Calculated properties

compound  space group  theory  cell volume per atom [Å³/atom]
Nb3VTe6  P6322  r2SCAN+rVV10  24.7
FrSbCl4  C2/m, No. 12  r2SCAN+rVV10  31.1
Rb3ZrF8  I-42m  r2SCAN  17.9
PtCuZn4  C2/m, No. 12  r2SCAN  13.6
CaTiIrO6  P-31c  r2SCAN  12.6
Cs3CeSc2Te6  C2/m, No. 12  r2SCAN+rVV10  37.7
Cs2InAs  Amm2, No. 38  r2SCAN+rVV10  42.6
Sr2NdPaS6  P21/c  r2SCAN+rVV10  26.7
La6CN2F3  C2/m, No. 12  r2SCAN  18.7
Ti4Co5Zn  P4/mmm, No. 123  r2SCAN  13.0
RbIrCl6  R-3m, No. 166  r2SCAN+rVV10  26.0
PuAu2Zn3  P6/mmm  r2SCAN  18.5
W3Ru  Pm-3n, No. 223  r2SCAN  15.4
NaLiMnCl6  P312, No. 149  r2SCAN+U  22.7
C12H11ClFeO  P2_1, No. 4  r2SCAN+rVV10  9.8
Fr2KTaTe4  I-42m, No. 121  r2SCAN+rVV10  45.2
Sc2Co2Si  Immm, No. 71  r2SCAN  15.3
Ca2Pd2Al  Immm, No. 71  r2SCAN  21.8
Mn2ZrTaO8  Cmmm, No. 65  r2SCAN+U  11.1
Nb3Ru  Cmcm  r2SCAN  16.7
ZrVZn4  F-43m, No. 216  r2SCAN  15.3
Ba3ZnPu2O9  P-3m1, No. 164  r2SCAN+U  15.4
Y2MgPd3Al4  P-4m2, No. 115  r2SCAN  19.1
Cs2NiU3O12  R-3m, No. 166  r2SCAN+U  17.1